- ordered Sc₀.₇₅Al₀.₂₅N (P4/mmm), +1.2% [110] uniaxial strain: DFT (r2SCAN) calculated VBM–CBM gap 0.45 eV